Ga2 Mg6 N1 [Fm-3m, No. 225], (1 1 1) facet, film thickness 5.0 Å by DFT-HSE06 -> calculated Eg 0.00 eV